First-principles data

## tetragonal Pd₂BaP₄ (space group I4/mmm), compare: mixture
RPBE against the same mixture relaxed again results
RPBE energy relative to the mixture of competing phases: 22 meV per atom